- N on O's site in amorphous InGaZnO4 (cooled at 3 K/ps), at an O site originally bonded to Ga at 1.85 Å, Zn at 1.96 Å, In at 2.16 Å, In at 2.38 Å: HSE06 (relaxed in HSE06) (remark: a learned potential made the glass; not checked against measurements, and a related check on crystals missed; one site in one model) (1+/0) level's depth below the conduction band minimum 0.91 eV, (0/1-) level's depth below the conduction band minimum 1.72 eV, (1+/1-) level relative to the valence band maximum 1.28 eV, (1+/0) level relative to the valence band maximum 1.68 eV, (0/1-) level relative to the valence band maximum 0.88 eV